CaSnO3 (space group Cmcm) / mBEEF / calculated band gap: 3.5 eV; vs experiment: CaSnO3 (orthorhombic perovskite, Pnma): band gap = 4.4 eV
intermetallic MgSc$_5$Pt$_4$ (space group P4/mmm, no. 123) / PBEsol / calculated band gap: 0.0 eV